Calculated properties

K4TaNb3N8 (P-4) by PBEsol -> strong optical absorption onset E$_{onset}$ at 10 μm⁻¹ 2.584 eV, spectral reflectance at 589 nm 25.74 %, n(589 nm) 3.060, k (589 nm) 0.000, n(193 nm) 1.947, k (193 nm) 1.429
InGa5P2Sb4 (P3m1), at 4 GPa by PBEsol -> atomic volume 25 A^3/atom